First-principles data

formula; case; theory; remark; quadrupole coupling C_Q of ¹⁷O [MHz]; field-gradient asymmetry η
amorphous InGaZnO4 (cooled at 3 K/ps); "O atom (bonded to 2 In and 1 Ga; 3.47 Å from the defect) at interstitial H (charge +1; as a hydroxyl; nearest metals Ga at 2.4 Å, Zn at 2.5 Å, In at 2.9 Å, Zn at 3.0 Å and Ga at 3.3 Å)"; DFT-r2SCAN; "such values missed their lab check; a learned potential made the glass"; 3.91; 0.49